DFT results

Calculations on Br5 Co1 Cs3 in I4/mcm with r2SCAN+U+rVV10 yield an electron effective mass of 17.00 m_e.